{"formula": "ScRuSbO6", "sg": "P42nm", "xc": "r2SCAN shifted to the HSE06 gap", "refractive index at 589 nm (across c)": 2.30, "refractive index at 589 nm (along c)": 2.52}
{"formula": "HgGaSBr", "sg": "P3m1", "xc": "r2SCAN+rVV10", "mean electron mass [m_e]": 0.24}
{"formula": "monoclinic Gd₅Ru₂O₁₂", "sg": "C2/m, monoclinic", "xc": "DFT (r2SCAN)", "bulk modulus [GPa]": 162}
{"formula": "AgGa4Al", "sg": "C2/c", "xc": "DFT (r2SCAN)", "resistivity times mean free path along worst axis [×10⁻¹⁶ Ω m²]": 12.6}
{"formula": "K3Rh2O6", "sg": "R-3", "xc": "DFT (r2SCAN)", "magnetisation [T]": 0.20, "spin polarisation at Fermi level [%]": -98}
{"formula": "monoclinic Sr₂CmRuO₆", "sg": "P2₁/c, monoclinic", "xc": "DFT (r2SCAN)", "site moments (Cm) [μB]": 6.17, "site moments (Ru) [μB]": -1.54}
{"formula": "triclinic K₂Cu₂Cl₇", "sg": "P-1, triclinic", "xc": "r2SCAN+rVV10", "nearest neighbours (Cu–Cl) [Å]": 2.18, "nearest neighbours (K–Cl) [Å]": 3.11}
{"formula": "monoclinic Ge₃AsTe₆", "sg": "P2₁/m, monoclinic", "xc": "hybrid DFT (HSE06)", "computed band gap [eV]": 0.00}